DFT results

DFT (LDA) predicts that KNi2PBr [I4mm] (at 2 GPa) has a density of states within about 0.2 eV of the Fermi level of 0.691 states/eV per atom.